Calculated properties

Compound, Space group, Method, Result
CrGeO6Rh, P4_2nm, r2SCAN+U, elastic constant (C11) 312 GPa; elastic constant (C12) 225 GPa; elastic constant (C13) 165 GPa; elastic constant (C33) 511 GPa; elastic constant (C44) 135 GPa; elastic constant (C66) 234 GPa
La3S2Sn, Immm, r2SCAN+rVV10, elastic constant (C44) 20.3 GPa; elastic constant (C55) 73.6 GPa; elastic constant (C66) 26.6 GPa